When vanadium replacing La in A-La2O3 (charge 0, spin 1, about C3v symmetry, nucleus: O with 1 V at 1.91 Å and 3 La at 2.51 to 2.57 Å, 1.91 Å from the atom with the most spin, mean of 3 alike) is calculated with HSE06, the smallest-magnitude principal value of the ¹⁷O hyperfine tensor is -4.23 MHz, the principal component of A(¹⁷O) with the second-largest magnitude is 6.06 MHz, the ¹⁷O A-tensor eigenvalue of largest magnitude is 6.62 MHz and the core-polarization contribution to the ¹⁷O isotropic hyperfine coupling constant is -0.07 MHz.
When Co on Ti's site in rutile TiO2 (P42/mnm) (charge +2, spin 3/2, about Cs symmetry, nucleus: O with 3 Ti at 1.94 to 1.97 Å, 3.31 Å from the atom with the most spin, mean of 2 alike) is calculated with HSE06 (remark: a lower, rearranged state exists), the smallest-magnitude principal value of the ¹⁷O hyperfine tensor is 0.01 MHz, the principal component of A(¹⁷O) with the second-largest magnitude is 0.13 MHz, the ¹⁷O A-tensor eigenvalue of largest magnitude is -3.50 MHz and the core-polarization contribution to the ¹⁷O isotropic hyperfine coupling constant is 0.89 MHz.
We ran HSE06 on La on Zr's site in ZrSiO4 (I41/amd) (charge +1, spin 1, about C1 symmetry, nucleus: O with 1 Si at 1.66 Å and 2 Zr at 2.23 to 2.29 Å, 5.67 Å from the atom with the most spin) (remark: the defect's images may have set the spin's place) and found that its smallest-magnitude principal value of the ¹⁷O hyperfine tensor is 5.77 MHz, its principal component of A(¹⁷O) with the second-largest magnitude is 6.42 MHz, its ¹⁷O A-tensor eigenvalue of largest magnitude is -80.0 MHz and its core-polarization contribution to the ¹⁷O isotropic hyperfine coupling constant is 24.3 MHz.
We ran HSE06 on Tc on Si's site in alpha-quartz SiO2 (P3221) (charge 0, spin 1/2, about C2 symmetry, nucleus: O with 1 Si at 1.62 Å and 1 Tc at 1.85 Å, 1.85 Å from the atom with the most spin, mean of 2 alike) (remark: the ground state is unsure) and found that its smallest-magnitude principal value of the ¹⁷O hyperfine tensor is 7.21 MHz, its principal component of A(¹⁷O) with the second-largest magnitude is 9.95 MHz, its ¹⁷O A-tensor eigenvalue of largest magnitude is -21.1 MHz and its core-polarization contribution to the ¹⁷O isotropic hyperfine coupling constant is 6.42 MHz.
When La replacing Al complexed with a Cu interstitial in alpha-Al2O3 (charge +3, spin 1, about C1 symmetry, nucleus: O with 1 Cu at 1.92 Å and 4 Al at 1.93 to 2.14 Å, 1.92 Å from the atom with the most spin) is calculated with HSE06, the smallest-magnitude principal value of the ¹⁷O hyperfine tensor is -4.12 MHz, the principal component of A(¹⁷O) with the second-largest magnitude is -4.18 MHz, the ¹⁷O A-tensor eigenvalue of largest magnitude is -47.3 MHz and the core-polarization contribution to the ¹⁷O isotropic hyperfine coupling constant is 11.3 MHz.
When F on O's site next to Ti on Mg's site in MgO (Fm-3m) (charge +1, spin 1, about C4v symmetry, nucleus: O with 5 Mg at 2.05 to 2.11 Å and 1 Ti at 2.16 Å, 2.16 Å from the atom with the most spin) is calculated with HSE06, the smallest-magnitude principal value of the ¹⁷O hyperfine tensor is -0.71 MHz, the principal component of A(¹⁷O) with the second-largest magnitude is -0.71 MHz, the ¹⁷O A-tensor eigenvalue of largest magnitude is 5.03 MHz and the core-polarization contribution to the ¹⁷O isotropic hyperfine coupling constant is 1.79 MHz.
When Be replacing Ga complexed with S replacing O in β-Ga2O3 (charge 0, spin 1/2, on the Ga site with 4 O at a mean 1.84 Å and the O site with 3 Ga at a mean 1.91 Å, about Cs symmetry, nucleus: O with 3 Ga at 1.84 to 1.95 Å, 2.89 Å from the atom with the most spin, mean of 2 alike) is calculated with HSE06 (remark: this charge is never the stable one), the smallest-magnitude principal value of the ¹⁷O hyperfine tensor is -7.10 MHz, the principal component of A(¹⁷O) with the second-largest magnitude is -7.50 MHz, the ¹⁷O A-tensor eigenvalue of largest magnitude is -27.9 MHz and the core-polarization contribution to the ¹⁷O isotropic hyperfine coupling constant is 5.43 MHz.
When Ge replacing Zr complexed with N replacing O in baddeleyite (O2Zr) (charge 0, spin 1/2, on the O site with 3 Zr at a mean 2.09 Å, about C1 symmetry, nucleus: O with 3 Zr at 2.03 to 2.17 Å, 3.01 Å from the atom with the most spin) is calculated with HSE06 (remark: this charge is never the stable one), the smallest-magnitude principal value of the ¹⁷O hyperfine tensor is -1.17 MHz, the principal component of A(¹⁷O) with the second-largest magnitude is -1.42 MHz, the ¹⁷O A-tensor eigenvalue of largest magnitude is -10.4 MHz and the core-polarization contribution to the ¹⁷O isotropic hyperfine coupling constant is 2.40 MHz.